First-principles data

formula  symmetry  case  theory  density of states N(E) averaged over approximately E<sub>F</sub> ± 0.4 eV [states/eV per atom]  spin polarisation in the vicinity of the Fermi level [%]  total spin moment m<sub>s</sub> of the cell [μB]  maximum spin magnetic moment on a single atom [μB]
La4Ni3O8  I4/mmm  P substituting for Ni (site 2 of 2), 1 in 6  PBEsol  0.219  -20.75  1.927  0.816
inverse Heusler CoFe<sub>2</sub>Ge  -  Mg atom occupying a Co lattice site, 1 in every 8 substituted  r2SCAN  0.560  -32.24  47.02  2.913